Rb₄F₃Br (space group Pmmm) | SCAN | calculated bandgap: 4.9 eV
GeSb₄S₇ (space group P3̄m1), +1.5% equibiaxial strain in (0001), other strain components zero | r2SCAN0 | calculated bandgap: 1.6 eV
intermetallic CaCu₂Sn₂ (space group Cmcm) | DFT-PBEsol | lowest zone-center optical phonon frequency (negative if imaginary): -33.33 cm-1
Na₂PbZn₂S₄ (sodium lead zinc sulfide) (space group C2/m) | DFT-PBEsol | ΔH_f: -0.8 eV per atom
CdSnBe₂Te₄ (cadmium tin beryllium telluride) (space group C2) | DFT-PBEsol | density ρ: 5.712 g/cm³ | average nearest-neighbor distance: 2.531 Å | lattice parameter a: 8.511 Å | b-axis lattice constant: 10.43 Å | cell parameter along the c axis: 6.494 Å | lattice angle β of the conventional cell: 130.0 °
Sr2Mo2CP2 (space group C2/m) | MACE-MPA-0 (machine-learned potential) | lowest zone-center optical phonon frequency (negative if imaginary): 89.82 cm-1
Ba₃Mg₄Zn₂Sb₆ (barium magnesium zinc antimonide) (space group P31m), uniaxially strained by -1.6% along [112̄0] | DFT-HSE06 | volume: 31 A^3/atom
intermetallic Nb₂Co₄Pt₃ (space group P3̄m1) | DFT-HSE06 | density of states N(E) averaged over approximately E_F ± 0.2 eV: 0.326 states/eV per atom | spin polarization around the Fermi energy: 24.28 % | maximum atom-resolved spin moment: 2.081 Bohr magnetons
La₂Sc₄P₂S (space group Cm) | DFT-r2SCAN | density ρ: 4.383 g/cm³ | average nearest-neighbor distance: 2.687 Å | lattice parameter a: 12.47 Å | b-axis lattice constant: 3.795 Å | cell parameter along the c axis: 8.841 Å | lattice angle β of the conventional cell: 92.29 °
K₃TaSe₃Te (space group Cmc2₁) | DFT-PBEsol | direction-averaged hole mass m_h (harmonic mean): 0.922 m_0
C6H12Se2 (space group P-1), at 1.5 GPa | HSE06+D3 | volume: 9 A^3/atom
Al3NiRh (space group P3m1) | DFT-PBEsol (remark: without LO-TO splitting) | highest-frequency Γ mode without LO–TO splitting: 376 cm-1
Cu₄Cd₂Ge₂SeSTe₆ (space group Cm), under biaxial strain of +1.5% in the (001) plane | DFT-HSE06 | calculated lowest direct bandgap: 0.744 eV | E(ε) − E(0): 3.486 meV per atom | mean biaxial stress (tension positive): 1.513 GPa
In3AlP3As (space group Pmm2) | DFT-PBEsol | Voigt–Reuss–Hill shear modulus: 33.67 GPa | Young's modulus (Voigt–Reuss–Hill average): 86.75 GPa | ν_VRH: 0.288 | empirical Vickers hardness estimate: 5.084 GPa | polycrystalline longitudinal sound velocity: 4.997 km/s
Li₂MgSiS₄ (space group I4̄) | DFT-HSE06 | electron band mass: 0.48 m_0
kesterite Ag₂ZnSiS₄, under biaxial strain of -4.5% in the (001) plane | DFT-HSE06 | lattice parameter a: 5.456 Å | cell parameter along the c axis: 10.94 Å | density ρ: 4.459 g/cm³ | average nearest-neighbor distance: 2.250 Å | shortest bond length from Zn to its first coordination sphere: 2.341 Å | distance from Zn to its farthest first-shell neighbor: 2.341 Å; vs measured: unstrained Ag2ZnSiS4 (monoclinic, Pc): density = 4.366 g/cm³ (calculated from X-ray cell)
Pb2SnZr3O9 (space group P4/mmm) | DFT-r2SCAN (remark: doubtful) | electron band mass: 0.28 m_0
Lu3Al7 (space group Cmmm) | r2SCAN+SOC | density of states N(E) averaged over approximately E_F ± 0.2 eV: 0.524 states/eV per atom
intermetallic YRu₃AlBi (space group P6̄m2) | DFT-PBEsol | density of states N(E) averaged over approximately E_F ± 0.2 eV: 1.023 states/eV per atom | spin polarization around the Fermi energy: -4.47 % | maximum atom-resolved spin moment: 0.129 Bohr magnetons
intermetallic Co₅PdNi₂ (space group R3m), at a pressure of 15 GPa | DFT-PBEsol | lattice parameter a: 2.463 Å | cell parameter along the c axis: 47.70 Å | density ρ: 10.30 g/cm³ | average nearest-neighbor distance: 2.404 Å | shortest bond length from Co to its first coordination sphere: 2.382 Å | distance from Co to its farthest first-shell neighbor: 2.580 Å
Ir₃RuO₈ (iridium ruthenium oxide) (space group Immm) | DFT-r2SCAN | volume: 11 A^3/atom
Au₂GeSe₃ (space group Cmc2₁) | mTASK | calculated lowest direct bandgap: 1.956 eV
YCu2Sn2 (space group P4/nmm) | DFT-PBEsol | volume: 20 A^3/atom
HfMnCoPt (space group Pmmm), -0.5% biaxial strain in the (001) plane | MACE-MPA-0 (machine-learned potential) | E(ε) − E(0): 0.640 meV per atom | mean biaxial stress (tension positive): -1.394 GPa
MgV₂S₄ (magnesium vanadium sulfide) (space group Pnnm), with the lattice vectors of MgNb₂S₄ | DFT-r2SCAN (remark: doubtful: the gap is so narrow that the bands may be inverted) | electron band mass: 0.86 m_0
Ba3SrSn2O6 (space group P-3m1) | DFT-PBEsol | electron band mass: 0.56 m_0
IrO₃ (iridium oxide) (space group R3̄c), under biaxial strain of +1% in the (112̄0) plane | MACE-MPA-0 (machine-learned potential) | E(ε) − E(0): 1.598 meV per atom | mean biaxial stress (tension positive): 2.212 GPa
Ti2RuRhCo2Al2 (space group P-4m2) | DFT-PBEsol | density of states N(E) averaged over approximately E_F ± 0.2 eV: 0.498 states/eV per atom | spin polarization around the Fermi energy: 6.47 % | maximum atom-resolved spin moment: 0.281 Bohr magnetons
RuPtP (ruthenium platinum phosphide) (space group F4̄3m), under biaxial strain of -0.5% in the (110) plane | DFT-r2SCAN | volume: 14 A^3/atom
Al3B4N6As (space group R3m) | OFR2 | calculated bandgap: 0.0 eV
intermetallic LaCoAl₆ (space group P4/mmm), with the lattice vectors of LaCoGa₆ | DFT-r2SCAN | average nearest-neighbor distance: 2.550 Å | average Al-site bond length (5 nearest neighbors): 2.546 Å
intermetallic MnFe₄Al₃ (space group P4/mmm), under uniaxial strain of +2% in the [001] direction, other dimensions fixed | DFT (LDA) (remark: doubtful: the cells may be in different spin or electronic states, so their differences needn't come from the stated change) | magnetic moment per atom: 0.3 μB/atom